First-principles data

According to r2SCAN+rVV10, C11H7Co2N3O7 [P-1] has an atomic volume of 9.8 Å^3/atom.

According to r²SCAN, K2AsOF5 [I4mm] has an electron mass m* in the basal (ab) plane of 0.86 m₀ and an effective electron mass in the c direction of 0.79 m₀.

According to r²SCAN, LaNiRh<sub>2</sub> [R-3m] has an atomic volume of 17.1 Å^3/atom.

According to r2SCAN+U, cesium hexafluoronickelate(IV) [Fm-3m] has a mean Cs Bader volume of 34.6 Å³, a mean Ni Bader volume of 6.0 Å³ and a mean F Bader volume of 15.1 Å³.